Simulation summary

B2 RuGa [Pm-3m], on the lattice of RuAl by PBE => mean distance to the nearest neighbour 2.601 Å, mean distance from the Ga site to its 8 nearest neighbours 2.601 Å
LaLuTa2O8 [C2], +2% biaxial (001) strain at constant perpendicular cell length by PBE => mean distance to the nearest neighbour 1.989 Å, shortest distance from O to its first shell of neighbours 1.878 Å, longest distance from O to its first shell of neighbours 1.957 Å
ordered W0.5Mo0.5STe [P3m1], +4.5% shear, axes [1-100] and [11-20] by rev-vdW-DF2 => mean distance to the nearest neighbour 2.515 Å, shortest distance from S to its first shell of neighbours 2.418 Å, longest distance from S to its first shell of neighbours 2.456 Å
KCrSe2 [R3m], using the KTiSe2 cell parameters by PBEsol => mean distance to the nearest neighbour 2.723 Å, mean distance from the Cr site to its 6 nearest neighbours 2.543 Å
TiNbGe2Si2 [F222], using the TiVGe2Si2 cell parameters by r2SCAN => mean distance to the nearest neighbour 2.530 Å, mean distance from the Nb site to its 10 nearest neighbours 2.687 Å
ordered NaBr0.75Cl0.25 [Pm-3m], using the Ag4Br3Cl cell parameters by PBE => mean distance to the nearest neighbour 2.897 Å, mean distance from the Na site to its 6 nearest neighbours 2.897 Å
TiO2 [P3_121], using the SnO2 cell parameters by PBEsol => mean distance to the nearest neighbour 1.803 Å, mean distance from the Ti site to its 4 nearest neighbours 1.810 Å
GeSb2Se4, sheet, +2% biaxial strain in its plane by rev-vdW-DF2 => mean distance to the nearest neighbour 2.802 Å, height between the outermost atoms 10.32 Å, shortest distance from Se to its first shell of neighbours 2.662 Å, longest distance from Se to its first shell of neighbours 3.018 Å
Mg2ZrSiO6 [R3], using the Mg2TiSiO6 cell parameters by r2SCAN => mean distance to the nearest neighbour 1.848 Å, mean distance from the Zr site to its 6 nearest neighbours 2.092 Å
CuGaW2O8 [C2/c], on the lattice of CuInW2O8 by PBEsol => mean distance to the nearest neighbour 1.900 Å, mean distance from the Ga site to its 6 nearest neighbours 2.042 Å
ZrW3Si4 [Pmm2] by PBEsol (remark: doubtful) => mean distance to the nearest neighbour 2.547 Å, lattice constant b 7.655 Å, lattice constant c 5.184 Å
NbMo2S4TeSe, 2D sheet by PBEsol => mean distance to the nearest neighbour 2.452 Å, height between the outermost atoms 3.826 Å, lattice constant a 3.186 Å, lattice constant b 16.95 Å, mean distance from the Nb site to its 4 nearest neighbours 2.425 Å
InGa3N3Sb [P3m1], +2% biaxial (0001) strain at constant perpendicular cell length by rev-vdW-DF2 => mean distance to the nearest neighbour 2.112 Å, shortest distance from In to its first shell of neighbours 2.265 Å, longest distance from In to its first shell of neighbours 2.265 Å
AuGaS2 [C2/m], using the AuInS2 cell parameters by PBE => mean distance to the nearest neighbour 2.576 Å, mean distance from the Ga site to its 6 nearest neighbours 2.686 Å
SbGaS3 [R3c], at 0.5 GPa by PBEsol (remark: doubtful) => mean distance to the nearest neighbour 2.416 Å
SnMoS4 [Cm], +1.6% [010] uniaxial strain, lateral dimensions fixed by PBE+D3(BJ) => mean distance to the nearest neighbour 2.442 Å, shortest distance from Mo to its first shell of neighbours 2.367 Å, longest distance from Mo to its first shell of neighbours 2.461 Å
NiAl2 [I4/mmm], +4.5% shear, axes [001] and [100] by PBEsol => mean distance to the nearest neighbour 2.508 Å, shortest distance from Al to its first shell of neighbours 2.508 Å, longest distance from Al to its first shell of neighbours 2.728 Å
TaN [P6_3/mmc], using the MoN cell parameters by r2SCAN => mean distance to the nearest neighbour 2.174 Å, mean distance from the Ta site to its 6 nearest neighbours 2.174 Å
ordered In0.6Ga0.4As0.4Sb0.6 [R3m], using the In3Al2As2Sb3 cell parameters by PBE => mean distance to the nearest neighbour 2.683 Å, mean distance from the Ga site to its 4 nearest neighbours 2.637 Å
NbSTe [P6_3mc], using the MoSTe cell parameters by PBE+D3(BJ) => mean distance to the nearest neighbour 2.551 Å, mean distance from the Nb site to its 6 nearest neighbours 2.610 Å
Ti2W2AlC3 [P3m1], +1.5% biaxial (0001) strain at constant perpendicular cell length by r2SCAN => mean distance to the nearest neighbour 2.230 Å, shortest distance from Al to its first shell of neighbours 2.798 Å, longest distance from Al to its first shell of neighbours 3.093 Å
ordered In0.75Ga0.25Te0.75Se0.25 [Immm], +2.4% [100] uniaxial strain, lateral dimensions fixed by r2SCAN => mean distance to the nearest neighbour 2.951 Å, shortest distance from Te to its first shell of neighbours 2.971 Å, longest distance from Te to its first shell of neighbours 3.145 Å
In4GaBP6 [Cm], using the In4GaBAs6 cell parameters by r2SCAN => mean distance to the nearest neighbour 2.416 Å
RbInPdO3 [Imm2], on the lattice of RbDyPdO3 by PBEsol => mean distance to the nearest neighbour 2.091 Å, mean distance from the In site to its 3 nearest neighbours 2.236 Å
TiTaCo6 [P4/mmm], +3.38% shear strain between [110] and [001] by LDA => mean distance to the nearest neighbour 2.449 Å, shortest distance from Ta to its first shell of neighbours 2.489 Å, longest distance from Ta to its first shell of neighbours 2.544 Å
TiTaRu2 [P4/mmm], +1.5% shear, axes [100] and [001] by PBEsol => mean distance to the nearest neighbour 2.647 Å, shortest distance from Ru to its first shell of neighbours 2.629 Å, longest distance from Ru to its first shell of neighbours 3.264 Å
PtAgCu2 [C2/m], using the PtNiCu2 cell parameters by PBEsol => mean distance to the nearest neighbour 2.550 Å, mean distance from the Ag site to its 12 nearest neighbours 2.583 Å
NbCrGe [P-62m], +4.5% uniaxial strain along [0001], other dimensions held by PBEsol => mean distance to the nearest neighbour 2.532 Å, shortest distance from Cr to its first shell of neighbours 2.426 Å, longest distance from Cr to its first shell of neighbours 2.953 Å
Al4PAs3 [Amm2], -2.4% biaxial strain in the (001) plane, other dimensions held by PBEsol => mean distance to the nearest neighbour 2.381 Å, shortest distance from Al to its first shell of neighbours 2.355 Å, longest distance from Al to its first shell of neighbours 2.425 Å
LuYAl2O6 [Fm-3m], on the lattice of LaYAl2O6 by PBEsol => mean distance to the nearest neighbour 2.018 Å, mean distance from the Lu site to its 12 nearest neighbours 2.635 Å
Hg2AsBr [R3m], using the Hg2AsCl cell parameters by LDA => mean distance to the nearest neighbour 2.595 Å, mean distance from the Br site to its 4 nearest neighbours 2.883 Å
Mo3ReS8, 2D sheet, +1% in-plane biaxial strain by PBE => mean distance to the nearest neighbour 2.406 Å, height between the outermost atoms 3.083 Å, shortest distance from S to its first shell of neighbours 2.391 Å, longest distance from S to its first shell of neighbours 2.436 Å